Q: What does r²SCAN+rVV10+SOC give for a Pb dopant on a Si site in CuSiY (P4/nmm) (1 in every 8 substituted)?
A: The density of states within about 0.4 eV of the Fermi level is 0.336 states/eV per atom.

Task: estimate the hybrid DFT (HSE06) result for the (110) surface of BC3Sc3 (P4/mmm) (9.3-Å-thick slab) (remark: doubtful: it includes the strain energy of another functional's geometry).
Answer: surface energy 1.20 J/m²

Q: What does hybrid DFT (HSE06) give for a neutral Nb antisite on the Ta site in C4NbTaTi2 (Pmmm) (32-atom supercell)?
A: The density of states within about 0.4 eV of the Fermi level is 0.211 states/eV per atom.

Q: What does hybrid DFT (HSE06) give for the (010) surface of Ag4Au3 (Immm) (4.1-Å-thick slab) (remark: doubtful)?
A: The density of states within about 0.2 eV of the Fermi level is 0.285 states/eV per atom.